At the phonons alone in r2SCAN, at 300 K level, the sodium barium tantalum oxide Na3BaTa4O12 in Im-3 shows an electron λ_mfp (300 K, r2SCAN) of 11.2 nm.
At the HSE06 hybrid DFT level, Sr3Sc2Ir2O12 in P42/n shows a calculated direct band gap of 1.19 eV.
According to DFT (PBEsol), Sc2HfTaOs4 intermetallic in P4/mmm has a resistivity of a square wire of width 8 nm at 300 K of 19.1 μΩ-cm.
At the vdW-DF-cx level, the potassium gallium telluride KGaTe2 in C2/c shows a calculated direct band gap of 1.30 eV.
At the Boltzmann transport at a constant relaxation time (r2SCAN's bands fitted to HSE06's, with spin-orbit coupling) level, the scandium indium selenide ScInSe2 in R-3m (temperature: 600, bands: hse06) shows an intrinsic (undoped) thermoelectric power at 600 K of 212 μV K⁻¹.
At the r2SCAN meta-GGA level, Hf6CCl12 in R-3 shows an average volume per atom of 22.6 Å³/atom.
According to r2SCAN+rVV10, RaGe2Te3Se2 in Fd-3m has a ΔEf of -0.66 eV per atom.
According to r2SCAN meta-GGA, the bismuth titanium fluoride BiTiF7 in P21 has an incompressibility of 33 GPa.